We ran HSE06 ΔSCF on r2SCAN geometries on the Sb_Si defect in beta-silicon nitride (charge +1, atom: N with 2 Si at 1.73 to 1.74 Å and 1 Sb at 1.93 Å, 1.9 Å from the defect) (remark: such values missed their lab check) and found that its core-level N 1s binding-energy shift (relative to the same site in the perfect crystal) is 0.96 eV and its core-level N 1s binding-energy shift (relative to the mean over N's sites in the perfect crystal) is 1.07 eV.

We ran r2SCAN+rVV10 on a (001)-oriented freestanding β-Ga2O3 (C2/m) film 6 cation layers thick (12.2 × 3.0 × 5.8 Å cell setting, 2×1 lateral supercell, uptake of 4 H2O per 37 Å² of each surface) (remark: not checked against measurements) and found that its spacing between cation layers 1 and 2 (counted from the surface, mean of both faces) is 2.719 Å, its spacing between cation layers 2 and 3 (counted from the surface, mean of both faces) is 2.931 Å and its spacing between cation layers 3 and 4 (counted from the surface, mean of both faces) is 2.711 Å.

We ran HSE06 on r2SCAN geometries on an O atom (bonded to 1 In and 2 Ga; 2.92 Å from the defect) at an O vacancy (charge 0; the missing O was bonded to 3 In and 1 Zn; nearest metals Zn at 1.8 Å, In at 1.9 Å, In at 2.1 Å, In at 2.2 Å and In at 3.6 Å) in amorphous In-Ga-Zn oxide (In:Ga:Zn = 2:1:1) (remark: such values missed their lab check; a learned potential made the glass; includes a lasting rearrangement of the glass) and found that its quadrupole coupling C_Q of ¹⁷O is 5.19 MHz.

We ran r2SCAN on RhAl (Pm-3m) (remark: not checked against measurements) and found that its bulk ballistic conductance per area at 300 K (along [011]) is 0.412 ×10¹⁵ S/m².

We ran r2SCAN on an O atom (bonded to 1 In and 2 Ga; to 2 In and 2 Ga without the defect; 2.99 Å from the defect) at interstitial H (charge -1; as a hydroxyl; nearest metals Ga at 2.4 Å, Ga at 2.5 Å, Ga at 2.5 Å, Ga at 2.8 Å and In at 2.9 Å) in amorphous In-Ga mixed oxide with a molar In-to-Ga ratio of 1:1 (remark: such values missed their lab check; a learned potential made the glass; it may ionize in a larger cell; metals trap two of the electrons, and in HSE06 such forms are almost never as stable as charge +1; includes a lasting rearrangement of the glass) and found that its quadrupole coupling C_Q of ¹⁷O is 4.65 MHz and its field-gradient asymmetry η is 0.64.

When Na on Si's site in diamond cubic Si (Fd-3m) is calculated with DD-RSH-CAM, the highest stable charge is 1 e.

We ran r2SCAN on a Zn atom (bonded to 4 O; 2.49 Å from the defect) at an O vacancy holding two H (charge +2; as one H on metal and a hydroxyl; the missing O was bonded to 4 Zn; nearest metals Zn at 2.1 Å, Zn at 2.2 Å, Zn at 2.3 Å, Zn at 2.8 Å and Zn at 3.7 Å) in amorphous Ga-Zn mixed oxide with a molar Ga-to-Zn ratio of 1:5 (remark: not checked against measurements; a learned potential made the glass; without the cell's charged background, about 0.2 eV higher per unit of positive charge; with the core hole its sign may differ) and found that its initial-state Zn 1s binding-energy shift (relative to its element's mean in the defect-free film) is 0.02 eV and its initial-state Zn 1s binding-energy shift (relative to the same atom without the defect) is 0.30 eV.

We ran HSE06 on interstitial O near the interface of amorphous SiO2 on amorphous InGaZnO4 (6.2 Å into the amorphous InGaZnO4 from interface 2, bonded to 1 In + 1 O + 1 Zn at charge +2, bonded to 2 Ga + 1 In + 1 Zn at charge -2) (remark: one site in one model; a metastable level; the glass itself may hold the carrier; the defect moves or rebonds away from this site; this method missed its lab check; includes rebonding) and found that its mass-weighted displacement ΔQ between the charge states (0/-1) is 24.3 amu^½ Å.

When Co(CH3CH(CH3)NCHCHNC(CH3)CH3) adsorbed on Al/Co-terminated CoAl(110) is calculated with rev-vdW-DF2, the net Bader charge on the adsorbate is -0.90 e, the work function change on adsorption (one adsorbate per 1.6 nm²) is -1.16 eV and the highest harmonic wavenumber of the adsorbate is 3057 cm-1.

We ran B2GP-PLYP-D3(BJ)//ωB97X-D3(BJ) on the gas-phase dissociative ionization e⁻ + ZnH(SiMe3) → Zn(SiMe3) + H⁺ + 2 e⁻ (remark: not checked against measurements) and found that its thermochemical threshold energy at 0 K is 16.65 eV.

We ran scalar-relativistic r2SCAN on the isolated neutral Zn–Cd diatomic system (most stable electronic state found within the spin-unrestricted approach) and found that its net number of unpaired spins (0.8 Å apart) is 2, its net number of unpaired spins (0.9 Å apart) is 2, its net number of unpaired spins (1 Å apart) is 2, its net number of unpaired spins (1.1 Å apart) is 2, its net number of unpaired spins (1.2 Å apart) is 2 and its net number of unpaired spins (1.3 Å apart) is 2.

When a single Ru adatom at an A step (square microfacet) of Ru(0001) whose edge carries Sb in every third site is calculated with RPBE (remark: the adatom is metastable, as it's lower once it enters or rearranges the surface; functionals disagree on its spin; the added element's arrangement is assumed), the energy at the step's foot relative to the terrace is -1.054 eV.

When a single Mo adatom on one layer of pseudomorphic Ta on W(110) is calculated with transition-state theory on r2SCAN+rVV10 (remark: not checked against measurements; the added element's arrangement is assumed), the rate per path of hopping in the easiest direction (25 °C) is 55000 s⁻¹, the rate per path of hopping in the easiest direction (100 °C) is 1.8e+06 s⁻¹, the rate per path of hopping in the easiest direction (250 °C) is 1e+08 s⁻¹ and the rate per path of hopping in the easiest direction (400 °C) is 9.3e+08 s⁻¹.

We ran r2SCAN + T-matrix and Boltzmann transport on the S_Ge defect in diamond-cubic germanium (Fd-3m) (charge q = 0, n_def = 1×10²⁰ cm⁻³) (remark: this method missed its lab check; rough, as its electronic state depends on the k-points; sensitive to a small gap between the defect's levels) and found that its lattice thermal conductivity at 300 K (free paths limited by boundaries to 20 nm) is 6.77 W/(m K), its lattice thermal conductivity at 300 K (free paths limited by boundaries to 100 nm) is 12.3 W/(m K) and its lattice thermal conductivity at 300 K (free paths limited by boundaries to 1000 nm) is 18.9 W/(m K).

When the reaction Ru(acac)2(CO)2* → Ru(acac)2(CO)* + CO* on Ru/Si-terminated CsCl-type RuSi(110) (acac: acetylacetonate) is calculated with optB88-vdW//rev-vdW-DF2 (remark: the same calculation in rev-vdW-DF2 missed its lab check), the activation barrier from the adsorbed reactant is 0.30 eV and the energy of the transition state relative to the gas-phase reactant is -0.77 eV.

When InAu5K3 (Imma) (at the r2SCAN equilibrium geometry, lattice constants ordered a < c < b) is calculated with r2SCAN + SOC, the mean Fermi velocity is 4.97 ×10⁵ m/s.

We ran RPBE//rev-vdW-DF2 on the splitting of adsorbed IrF into iridium and fluorine adatoms on the (211) face of iridium already covered with 5.5 hydrogen atoms per square nanometer (in-plane cell area 1.09 nm²) (remark: this method puts whole depositions too far uphill) and found that its reaction energy (each species adsorbed separately) is 1.07 eV.

We ran CCSD(T)//ωB97X-D3(BJ) on the gas-phase electron-impact dissociative ionization e + RhBr3 → RhBr2⁺ + Br + 2e (remark: not checked against measurements; a ground state's spin is unsure) and found that its thermochemical threshold energy at 0 K is 11.34 eV.

When the attack of aqueous H2SO4 that severs the Zn–O bond of Zn(OH)(H2O)2–OZn(OH)(H2O)2 (a molecular model of indium, gallium, zinc or tin oxides such as IGZO or ITO) (3 extra explicit H2O, [preassociated etchant] = 1 M, via initial coordination of the entering group to the metal) is calculated with B3LYP-D4/C-PCM (remark: this method missed its lab check; the metal has fewer neighbors than in many solids, so may react far more easily than its film; the metal may hold too few waters; ωB97M-V's barriers on metals are below measured ones; forms with a further bridge, which can be much lower, were left out), the Gibbs energy rise at 25 °C (between the two points that set ωB97M-V's barrier) is 38.2 kJ/mol.

We ran LAK on r2SCAN geometries on an O atom (bonded to 3 In and 1 Zn; 3.32 Å from the defect) at interstitial H (charge +1; as a hydroxyl; nearest metals Zn at 2.2 Å, Ga at 2.5 Å, In at 2.7 Å, In at 2.7 Å and In at 2.7 Å) in amorphous multicomponent oxide with In, Ga and Zn cations in a mole ratio of 5:1:3 (remark: such values missed their lab check; a learned potential made the glass; the structure isn't a minimum in HSE06) and found that its quadrupole coupling C_Q of ¹⁷O is 1.92 MHz.

We ran PBEsol on Ru2CaAs2 (I4/mmm) (after r2SCAN structural relaxation) and found that its ballistic conductance per area (across the (001) plane) is 0.451 ×10¹⁵ S/m², its ballistic conductance per area (across the (100) plane) is 0.325 ×10¹⁵ S/m², its ballistic conductance per area (across the (110) plane) is 0.314 ×10¹⁵ S/m², its ballistic conductance per area (across the (101) plane) is 0.341 ×10¹⁵ S/m² and its ballistic conductance per area (across the (111) plane) is 0.325 ×10¹⁵ S/m².

When a C atom (in C2H6AlO3; bonded to 2 H, O and Al) of the adsorbed product of the step O-AlMe2* + O3 → O-AlMe(CH2-OOOH)* (earlier: AlMe3 monomer binds at O-H and loses Me as CH4) on α-cristobalite SiO2(101) with 4.9 single silanols per nm² (coverage 0.61 per nm²) is calculated with PBEsol ΔSCF on r2SCAN+rVV10 geometries (remark: its lab check passed, but had no case like this; the product may have lower forms), the core-level C 1s binding energy (from the vacuum level of the adsorbate-free surface, calibrated to one measured line) is 290.75 eV.

When thermal atomic layer deposition of Al3Ti from TiCl4 followed by Al(C2H5)3 on the Al-terminated Al3Ti(110) surface (doses: 10 Pa for 2 s then 100 Pa for 10 s, with 5 s purges) is calculated with a mean-field microkinetic model on optB88-vdW//rev-vdW-DF2 (worse than guessing on published processes) (remark: this model missed its lab check; saturation is unsure, as dense layers rebuild the surface; etching, with solid TiC favoured; that may be false, as this functional puts deposition too far uphill), the net Al growth per cycle (300 °C) is -1.8 atoms/nm² and the net Ti growth per cycle (300 °C) is -0.60 atoms/nm².

When an In atom (neighbours O at 2.06, 2.06, 2.11 and 2.14 Å; nearest metal Ga at 3.02 Å; 2.18 Å from the defect) at an O vacancy (charge +1; the missing O was bonded to 3 In; nearest metals In at 1.9 Å, In at 2.0 Å, In at 2.2 Å, Zn at 3.1 Å and In at 3.2 Å) in InGaZnO4 (amorphous) is calculated with r2SCAN (remark: not checked against measurements; a learned potential made the glass; it may ionize in a larger cell; this method's Ga and In couplings were 30 to 70% too small in two measured radicals; the isotropic part lacks core polarization; this form is never the stable one in HSE06), the isotropic ¹¹⁵In hyperfine coupling is 246 MHz, the principal ¹¹⁵In hyperfine value (smallest in size) is 237 MHz, the principal ¹¹⁵In hyperfine value (middle in size) is 239 MHz and the principal ¹¹⁵In hyperfine value (largest in size) is 261 MHz.